Computed values

Formula; Case; Method; Remark; Forward activation barrier from the adsorbed reactant [eV]; Reverse activation barrier from the separately adsorbed products [eV]; ETS(covered) − ETS(clean), both relative to the gas phase [eV]
the reaction BH3* → BH2* + H* on Rh(111) precovered with 7.0 Cl per nm²; 1.01 nm² cell; rev-vdW-DF2; this method missed its lab check on clean surfaces' barriers; 0.04; 0.36; 1.17